{"formula": "the reaction Hf(N(CH3)2)3(Cp)* → Hf(CH3NCH2)(N(CH3)2)2(Cp)* + H* on Hf/N-terminated HfN(100)", "xc": "RPBE//rev-vdW-DF2", "remark": "the reactant is unbound in this method, so this means little", "activation barrier from the adsorbed reactant [eV]": 1.21}
{"formula": "Cu self-diffusion along the coincidence interface of Cu(111) with N-terminated TiN(111)", "case": "4:3 lattice match, 30° rotation, strains of -2.4% and -2.4% in TiN", "xc": "RPBE", "remark": "the same calculation in r2SCAN missed its lab check; an idealized interface; may depend on the cell's width", "migration barrier of the Cu self-interstitial (along [-101]) [eV]": 0.45, "migration barrier of the Cu self-interstitial (along [1-21]) [eV]": 0.45}
{"formula": "vacancy on the Ga site near the interface of HfO2 and GaAs (110)", "case": "interface 2 (HfO2 at the lower (110) face of GaAs), 1.1 Å into GaAs, bonded to 3 As + 1 O", "xc": "HSE06 hybrid DFT", "remark": "one site in one model; the defect moves or rebonds away from this site", "net spin moment (charge state +1) [μB]": 0.00, "shortest distance across the vacancy, As-As (charge state +1) [Å]": 2.61}
{"formula": "Ga vacancy near the interface of Al2O3 on the Ga-terminated surface of GaAs(001)", "case": "depth 3.2 Å into GaAs from interface 1 (top cation-terminated GaAs(001)/Al2O3 interface), bonded to 4 As", "xc": "HSE06 hybrid DFT", "remark": "one site in one model; includes a wider rearrangement of the stack; the defect moves or rebonds away from this site; not converged with the cell's size; this method missed its lab check; includes rebonding", "mass-weighted displacement ΔQ between the charge states (+1/-3) [amu^½ Å]": 30.9}
{"formula": "α-quartz silicon dioxide", "sg": "P3221", "case": "sulfur-oxygen pair (S_O–O_i), charge +1, spin 1/2, about C1 symmetry, nucleus: O with 2 Si at 1.61 to 1.62 Å, 2.98 Å from the atom with the most spin", "xc": "HSE06 hybrid DFT", "isotropic ¹⁷O hyperfine coupling a [MHz]": -5.81, "axial ¹⁷O hyperfine coupling b (A∥ = a + 2b) [MHz]": -2.94, "quadrupole coupling eQVzz/h of ¹⁷O [MHz]": -5.32, "field-gradient asymmetry η": 0.17, "net spin on the atom (in its Voronoi cell) [electrons]": 0.018, "net s spin on the atom (in its PAW sphere) [electrons]": 0.001}
{"formula": "4H-carborundum", "case": "carbon-scandium pair (C_Si–Sc_Si), 4H polytype, charge -1, on the Si site with 4 C at 1.88 to 1.89 Å, atom: C with 3 Si at 1.82 to 1.83 Å and 1 Sc at 2.12 Å, 2.1 Å from the defect", "xc": "r2SCAN ΔSCF", "remark": "such values missed their lab check", "core-level C 1s binding-energy shift (relative to the same site in the perfect crystal) [eV]": -1.42, "core-level C 1s binding-energy shift (relative to the mean over C's sites in the perfect crystal) [eV]": -1.45, "initial-state part of the C 1s shift (relative to the same site in the perfect crystal) [eV]": -1.37, "final-state (screening) part of the C 1s shift (relative to the same site in the perfect crystal) [eV]": -0.05}
{"formula": "zircon-type ZrSiO4", "case": "yttrium dopant on a zirconium site (Y_Zr), M_tot = 2 μ_B at q = +1, M_tot = 1 μ_B at q = 0", "xc": "DD-r2SCAN + one-dimensional multiphonon theory with HSE06 coupling", "remark": "the carrier changes its orbital on the way; from an extrapolated curve; near or past the s-wave limit, so it only shows fast capture; such values missed their lab check badly, and real capture can be far faster", "direct multiphonon capture cross-section at 300 K (hole capture at charge 0) [cm²]": 2.4e-14}
{"formula": "gaseous SbH(NEtMe)2", "case": "name: bis(ethylmethylamido)hydridoantimony", "xc": "CCSD(T)//ωB97X-D3(BJ)", "remark": "not checked against measurements", "vertical ionization energy [eV]": 7.58, "adiabatic ionization energy [eV]": 7.21}
{"formula": "glassy As2Se3", "case": "reaction As-Se + HCl → As-Cl + H-Se of one molecule with one As-Se bond, attack on As bonded to 3 Se, cleaving one typical 2.42 Å bond to Se that bridges 2 As at 100°", "xc": "r2SCAN+rVV10", "remark": "this method missed its lab check on reaction energies; a learned potential made the glass", "free energy of reaction (each gas at 1 bar, 25 °C) [eV]": 0.76, "free energy of reaction (each gas at 1 bar, 400 °C) [eV]": 1.31, "free energy of reaction (each gas at 1 bar, 900 °C) [eV]": 2.01}
{"formula": "dissociation of adsorbed CH3CNCH3 into adsorbed CH3CNCH2 and H on the Co/Si-terminated CoSi2(110) surface", "xc": "harmonic transition-state theory on optB88-vdW//rev-vdW-DF2", "remark": "the same calculation in rev-vdW-DF2 missed its lab check on barriers", "log10 of the forward rate constant in s⁻¹ (200 °C)": 0.7, "log10 of the forward rate constant in s⁻¹ (300 °C)": 2.8, "log10 of the forward rate constant in s⁻¹ (400 °C)": 4.2, "log10 of the backward rate constant in s⁻¹ (300 °C, per site at unit coverages)": 6.6}
{"formula": "cubic BP (boron monophosphide)", "sg": "F-43m", "case": "(1 1 1) surface, relaxed 1×1 slab with B and P terminations, thickness 18.3 Å, interlayer spacing at the cut 1.96 Å, outermost B of the B-terminated surface", "xc": "r2SCAN meta-GGA", "remark": "may depend on the slab's thickness", "outward displacement from the bulk site [Å]": -0.22, "lateral displacement from the bulk site [Å]": 0.00, "Bader charge [e]": 0.95, "shortest B-P distance [Å]": 1.89, "atomic magnetic moment [μB]": 0.31}
{"formula": "Sc,P-codoped polar orthorhombic Hf0.5Zr0.5O2 (Pca2₁) with 9.38% Sc and 9.38% P on the cation sites", "case": "zero external stress, random alloy modelled by one Hf13Zr13Sc3P3O64 SQS", "xc": "r2SCAN meta-GGA", "mean static permittivity (at fixed strain)": 24.2, "static permittivity along the long axis a (at fixed strain)": 19.9, "static permittivity along b (at fixed strain)": 25.9, "static permittivity along the polar axis c (at fixed strain)": 26.6}
{"formula": "O vacancy near the a-Al2O3/ZnO(11-20) interface", "case": "5.3 Å from interface 1 in a-Al2O3, coordinated by 3 Al", "xc": "TASK", "remark": "one site in one model; one charge is only metastable; includes a wider rearrangement of the stack; not converged with the cell's size; a lower structure may be missing; the same calculation in HSE06 missed its lab check", "transition level above valence band of ZnO (+2/+1) [eV]": 3.85, "transition level above valence band of ZnO (+2/0) [eV]": 2.90}
{"formula": "reaction AlH(CH3)2* → AlH(CH3)* + CH3* on Al/Ni-terminated NiAl(110) precovered with 3.0 Me-amd per nm²", "case": "1.64 nm² cell, Me-amd: N,N'-dimethylacetamidinate", "xc": "harmonic transition-state theory on r2SCAN+rVV10//rev-vdW-DF2", "remark": "the same calculation in rev-vdW-DF2 missed its lab check on clean surfaces' barriers; the barrier may be too high, as the path starts above the reactants' lowest state; the layer rearranges into a higher form than its reference, and a lower one may exist", "log10 of the forward rate constant in s⁻¹ (200 °C)": 5.4, "log10 of the forward rate constant in s⁻¹ (300 °C)": 6.5, "log10 of the forward rate constant in s⁻¹ (400 °C)": 7.3, "log10 of the backward rate constant in s⁻¹ (300 °C, per site at unit coverages)": 3.6, "log10 of the reaction probability per collision from the gas (300 °C, if the layer doesn't block it)": -0.4}
{"formula": "reaction Ir(EtCp)(chd)* → Ir(EtCp)* + chd* on Ir(211) precovered with 7.7 CO per nm²", "case": "1.82 nm² cell, chd: 1,3-cyclohexadiene", "xc": "r2SCAN+rVV10//rev-vdW-DF2", "remark": "the same calculation in rev-vdW-DF2 missed its lab check on clean surfaces' barriers; the barrier may be far too high, as the path may not begin at the reactant's lowest pose; the saddle has no imaginary mode on a rigid slab; the clean surface's value is doubtful", "energy of the transition state less that on the clean surface, both relative to the gas [eV]": 3.43}
{"formula": "single N atom on suspended single-layer h-BN containing a double vacancy", "case": "at the top of the permeation barrier", "xc": "r2SCAN+rVV10", "remark": "bonds of the sheet break open; the top is no saddle, but the path's highest minimum; changing places with one of the sheet's atoms may be far easier", "distance from the sheet's mid-plane [Å]": 0.25, "Bader charge of N [e]": -1.59, "magnetic moment in the PAW sphere of N [μB]": 0.61, "shortest distance from the guest N to the sheet's B [Å]": 1.40, "largest displacement of an atom of the sheet [Å]": 0.49, "deformation energy of the sheet [eV]": 0.77}
{"formula": "amorphous In2O3", "case": "reaction In-O + HBr → In-Br + H-O of one molecule with one In-O bond, lowest found in a search over such bonds", "xc": "r2SCAN on r2SCAN+rVV10 geometries", "remark": "the same calculation in r2SCAN+rVV10 missed its lab check on reaction energies; a learned potential made the glass; the search is unsure in glasses with a metal; the attacked bond doesn't fully break", "reaction energy (from the free gas and the empty glass, negative if favourable) [eV]": 0.07}
{"formula": "(V_N + H) near the interface of GaN(0001) with overlying Al2SiO5", "case": "0.8 Å from the Al2SiO5/N-face GaN(000-1) interface (interface 2), on the GaN side", "xc": "HISS", "remark": "one site in one model; one charge is only metastable; its depth differs with its charge; the same calculation in HSE06 missed its lab check", "transition level above valence band of GaN (0/-1) [eV]": 4.31}
{"formula": "α-Ga2O3 (R-3c) doped with Nb on 6.25% of the Ga sites (2.6×10²¹ cm⁻³)", "case": "periodic neutral impurities, r2SCAN lattice of the undoped host, spin-orbit coupling neglected", "xc": "HSE06 on r2SCAN geometries", "remark": "not checked against measurements", "magnetic moment per dopant [μB]": 2, "magnetic moment on Nb [μB]": 1.52, "magnetic moment on Nb's neighbors [μB]": 0.04}
{"formula": "galena (lead sulphide)", "case": "magnesium interstitial (Mg_i)", "xc": "HSE06 hybrid DFT", "remark": "a further charge may be stable; a lower state may be missing; this method missed its lab check", "highest stable charge [e]": 2, "lowest stable charge [e]": 0.00}
{"formula": "alpha-aluminium oxide", "case": "hafnium-zinc pair (Hf_Al–Zn_Al), spin-1/2 center with charge -1 and roughly C1 symmetry", "xc": "r2SCAN on HSE06 geometries", "net spin on all the Al atoms [electrons]": 0.04, "net spin on all the Hf atoms [electrons]": 0.65, "net spin on all the O atoms [electrons]": 0.30, "net spin on all the Zn atoms [electrons]": 0.01}
{"formula": "Al3Sc", "sg": "Pm-3m", "case": "K migration by the vacancy mechanism, on Al's site, paired with a vacancy of Al", "xc": "RPBE on r2SCAN geometries", "remark": "not checked against measurements", "solute-vacancy binding energy (positive if they attract) [eV]": 0.88}
{"formula": "bare Nb(110)", "case": "ordered monolayer of the thiol C6H6S (R-SH → RS* + ½ H2, R = phenyl)", "xc": "BEEF-vdW on rev-vdW-DF2 geometries", "remark": "this kind of calculation missed its lab check; at one density or more, a ring has leant over, and binds through its carbons", "packing density with the lowest energy per molecule (out of 3.72, 4.34 and 5.21) [molecules/nm²]": 4.34}
{"formula": "orthorhombic Ni2Si (dinickel silicide)", "sg": "Pnma", "case": "migration of the bromine interstitial, at the highest saddle along [010] from the kick-out minimum (Br in the Si site), Br with 7 Ni and 2 Si nearest neighbours, displaced Ni and Si host atoms", "xc": "r2SCAN meta-GGA", "vibrational energy ħω of Br in the fixed host (lowest of three modes) [meV]": 21, "vibrational energy ħω of Br in the fixed host (middle of three modes) [meV]": 23, "vibrational energy ħω of Br in the fixed host (highest of three modes) [meV]": 32}
{"formula": "Zn_W in a-Ru46W28N26", "case": "average over sites", "xc": "r2SCAN meta-GGA", "remark": "not checked against measurements; a learned potential made the glass; other atoms move most in some hops; some hops end in hardly any well; only 2 sites gave a value; sites were chosen for an easy hop of the host's atom", "barrier to hop into a neighbouring W vacancy [eV]": 0.62}
{"formula": "H-covered Ru(0001) (θ = 1 ML, fcc sites)", "case": "intact adsorbed AlMeCl2, θ = 0.99 nm⁻²", "xc": "r2SCAN on r2SCAN+rVV10 geometries", "work function with the adsorbate [eV]": 5.80}
{"formula": "individual Fe atom on a free-standing 1H-WSe2 monolayer in which O occupies one Se site of the upper Se plane", "xc": "RPBE on r2SCAN+rVV10 geometries", "remark": "not checked against measurements; assumes that the spin changes freely", "barrier to pass through the sheet from where it lands (from above) [eV]": 1.33, "barrier to pass through the sheet from where it lands (from below) [eV]": 1.41}
{"formula": "h-BN", "sg": "P63/mmc", "case": "N on B's site, net spin 0 μB at charge 0 and 1 μB at charge -1", "xc": "HISS", "remark": "a lower electronic state was found; the same atoms are lower as another defect; one vibration describes it poorly; from an extrapolated curve; such barriers missed their lab check, and real ones can be far lower", "Marcus capture barrier (electron capture at charge 0) [eV]": 0.49}
{"formula": "zincblende gallium(III) phosphide", "case": "manganese dopant on a gallium site (Mn_Ga), M_tot = 4 μ_B at q = 0, M_tot = 5 μ_B at q = -1", "observed": "GaP (F-43m): defect level above the valence band = 400 meV (for Mn, acceptor, Mn3+ (d4))", "xc": "DD-r2SCAN", "transition level above valence band (0/-1) [eV]": 0.36, "transition level below conduction band (0/-1) [eV]": 2.00}
{"formula": "glassy ZnSnO3", "case": "reaction Sn-O + HF → Sn-F + H-O of one molecule with one Sn-O bond, at one typical 2.04 Å bond of the attacked SnO6 unit, leaving O shared by 2 Sn and 1 Zn, its other bonds at 127° and 128° to this one", "xc": "r2SCAN+rVV10", "remark": "a learned potential made the glass", "calculated gap of the cell at Γ (before the molecule comes) [eV]": 1.22}
{"formula": "amorphous In-Zn-O with In:Zn = 1:1", "case": "Zn atom (bonded to 3 O; to 4 O without the defect; 3.10 Å from the defect) at an O vacancy holding one H (charge -1; as H on metal; the missing O was bonded to 3 In; nearest metals In at 2.1 Å, In at 2.2 Å, In at 2.3 Å, Zn at 3.1 Å and Zn at 3.2 Å)", "xc": "r2SCAN meta-GGA", "remark": "not checked against measurements; a learned potential made the glass; it may ionize in a larger cell; metals trap two of the electrons, and in HSE06 such forms are almost never as stable as charge +1; without the cell's charged background, about 0.2 eV higher per unit of positive charge; with the core hole its sign may differ", "initial-state Zn 1s binding-energy shift (relative to its element's mean in the defect-free film) [eV]": 0.48, "initial-state Zn 1s binding-energy shift (relative to the same atom without the defect) [eV]": 0.13}
{"formula": "vacuum-separated ZrO2 (001) slab containing 6 cation layers and constructed from the monoclinic structure (space group P21/c)", "case": "2 Gd_Zr and 1 V_O in a bare 2×1 cell of 54 Å², dopants in the first subsurface cation layer", "xc": "PBEsol on r2SCAN+rVV10 geometries", "remark": "not checked against measurements; includes a lasting rearrangement of the host", "solution energy (taking up bixbyite Gd2O3 and giving off monoclinic ZrO2) [eV per Gd]": -0.163, "change on doping in the vacuum-level step (face near the dopants minus far face) [eV]": -0.49}